Formula  Symmetry  System  Method  Result
YFrO2  P63/mmc, no. 194  (11-20) surface, 3.5 Å slab  DFT-r2SCAN  ionization energy 4.0 eV
ordered Sc0.5In0.25Ga0.25N  Pmmm, no. 47  V(Sc)^{0}, 32-atom cell, chemical potentials of the pure elements  MACE-MPA-0 (machine-learned potential)  defect formation energy 7.2 eV